DFT results

Hf2CoCu3Al2 (space group P3m1, no. 156), ε_[11-20] = -0.8%, uniaxial; r2SCAN+rVV10; cell volume per atom: 14.6 Å^3/atom
Sr3Ga3Ge2TaO14 (space group P321), +3% biaxial strain in the (0001) plane; PBEsol (remark: doubtful); hole conductivity effective mass (directional harmonic mean): 2.909 m₀
V3Co4Si (space group Pmmm, no. 47); r2SCAN; magnetization M: 0.87 Bohr magnetons per atom
Ti2NbSb (space group P4/mmm); r2SCAN; density ρ: 7.111 g/cm³; average nearest-neighbor distance ⟨dNN⟩: 2.870 angstrom; lattice parameter along the a axis: 3.483 angstrom; unit cell dimension c: 5.977 angstrom; mean distance d_avg of the 10 nearest atoms from the Ti site: 2.902 angstrom
TaMo6 (space group Fmmm, no. 69); r2SCAN+SOC (remark: doubtful: it includes the strain energy of another functional's geometry); total energy with respect to the I4/mmm structure: 37.70 meV per atom
skippenite (Bi2Se2Te) (space group R-3m), +1.2% uniaxial strain along [0001]; rev-vdW-DF2; hole conductivity effective mass (directional harmonic mean): 0.201 m₀; median photon energy hν for optical transitions: 1.990 eV; E(ε) − E(0): 0.377 meV per atom; uniaxial tensile stress (negative in compression): 0.344 GPa
Au3Sb2 (space group Ibam, no. 72); PBEsol; formation energy: -0.01 eV atom⁻¹
K2SiAsP (space group Ima2, no. 46); MACE-MPA-0 (machine-learned potential); cell volume per atom: 28.7 Å^3/atom
Sr2PtZn (space group P21/m); PBEsol; formation energy: -0.55 eV atom⁻¹
Sr3SiH2 (space group Cmcm, no. 63); r2SCAN+rVV10; formation energy: -0.53 eV atom⁻¹
V4Pd (space group Fmmm, no. 69), under 12 GPa pressure; r2SCAN; N(E) within ~0.2 eV of EF: 1.108 states/eV per atom; G_VRH: 58.54 GPa; polycrystalline Young's modulus (Hill): 162.8 GPa; Poisson's ratio (Hill): 0.391; aggregate compressional wave velocity VP: 6.377 km/s; transverse sound velocity vt of the polycrystalline aggregate: 2.703 km/s
SrGeH6 (space group Fm-3m, no. 225); SevenNet-0 (machine-learned potential); bulk modulus: 16 GPa